Q: What does HSE06 ΔSCF on r2SCAN+rVV10 geometries give for a surface Hf atom (bonded to 5 O and F, and to Cl of the adsorbate; 3.4 Å below the adsorbate-free surface's top heavy atom) beside intact adsorbed TaCl5 on a-HfO2 (6.7 F/nm²) (0.84 nm⁻² coverage) (remark: its lab check passed, but had no case like this; one small patch, and a learned potential made the glass; the surface is metastable, as it has a lower form; less sure for a transition metal in a compound)?
A: The Hf 4f7/2 CLS relative to the substrate component is 0.56 eV.

Q: What does PBEsol ΔSCF on r2SCAN+rVV10 geometries give for a Hf atom (in C4H12HfN2; bonded to 2 N, and to 4 O of the surface) of the adsorbed product of the step O-H* + O-Hf(NMe2)3* → (O)2Hf(NMe2)2* + HNMe2 (earlier: Hf(NMe2)4 binds at O-H and loses NMe2 as HNMe2) on ZrO2(-111) (monoclinic, hydroxylated, bridging OH at 4.5 nm⁻²) (0.75 nm⁻² coverage) (remark: not checked against measurements; the product may have lower forms; less sure for a transition metal in a compound)?
A: The Hf 4f7/2 binding energy shift relative to Hf bonded to 4 N in gas-phase Hf(NMe2)4 is -0.25 eV.